Computed values

## (11$\bar{2}$0) SnGeTe$_2$ surface (space group R3m)
r2SCAN meta-GGA results
surface energy σ: 0.35 J m⁻²

## Tl2PdAs4Se6S2 (space group C2/m), (130) surface
r²SCAN+rVV10 results
surface energy σ: 0.32 J m⁻²

## (1 0 0) Ca$_4$Y$_2$Pb$_2$CO surface (space group P4/mmm)
r2SCAN meta-GGA results
surface energy σ: 1.07 J m⁻²

## (3 2 1) Al$_2$MoN$_4$ surface (space group I$\bar{4}$2d)
r2SCAN meta-GGA results
remark: may be polar
surface energy σ: 2.14 J m⁻²

## (10$\bar{1}$0) wurtzite ZnSe surface (space group P6$_3$mc)
r²SCAN+rVV10 results
surface energy σ: 0.51 J m⁻²
experimental value: ZnSe (F-43m): surface energy = 0.6 J/m² ((110) face, fracture energy, fracture experiments)

## (1 0 0) SrYAlTiO$_6$ surface (space group Pc)
r2SCAN meta-GGA results
remark: may be polar
surface energy σ: 1.54 J m⁻²

## L21 TmPd2Sn(3 3 1)
r2SCAN meta-GGA results
surface energy σ: 1.25 J m⁻²

## (0 0 1) HfTiNb$_3$Tc surface (space group P4mm)
DFT (PBEsol) results
surface energy σ: 2.01 J m⁻²